r2SCAN+rVV10 gives the etch step (*O)SiF3 + H2S(g) → *OH + SiF3(SH)(g) (H2S breaking the last Si-O back bond; once the site has reacted with 2 HF) on α-cristobalite SiO2(101) with 4.9 single silanols per nm² (1.63 nm² cell) (remark: not checked against measurements) a reactant adsorption energy (negative if bound) of -0.48 eV, a ΔE (separated reactants → separated products) of 0.82 eV, a ΔE_rxn (separated reactants → separated products, best site found) of 0.74 eV, a relative energy of the adsorbed product state (separated reactants = 0) of 0.25 eV and a desorption energy E_des of the volatile product of 0.57 eV. r2SCAN+rVV10 predicts that the etch step (*Ge)(*Si)(*SiCl)SiCl + HCl(g) → (*Ge)(*SiCl)SiCl2 + *SiH (HCl breaking the Si-Si back bond; Ge in place of one of the site's Si neighbours) on Si(100)-(2×1), with one Cl on each dimer atom (1.18 nm² cell) (remark: not checked against measurements) has a reactant adsorption energy (negative if bound) of -0.17 eV and a product energy relative to the separated reactants of 0.09 eV. rev-vdW-DF2//r2SCAN+rVV10 predicts that the reaction SiH3CH3(g) → SiH3* + CH3* (dissociative adsorption; SiH3 goes to the Ge atom and CH3 to the Si atom) at neighbouring atoms of two dimers in one row (bare Si and bare Ge) on Si(001)-(2×1):H surface, apart from the reacting sites (surface cell area 2.36 nm²) (remark: not checked against measurements) has an adsorption energy before reaction (negative if bound) of -0.67 eV and a reaction energy from separated reactants to product of -2.27 eV.